* Ni4InSb (space group F-43m): MACE-MPA-0 (machine-learned potential) Poisson's ratio (Hill average) 0.436, longitudinal speed of sound in a polycrystal 4.075 km/s, transverse speed of sound in a polycrystal 1.376 km/s, elastic Debye temperature 191.3 K